At the r2SCAN meta-GGA level, Cs$_3$TlGa$_4$Te$_8$ (#3) shows an average volume per atom of 40.4 Å3/atom.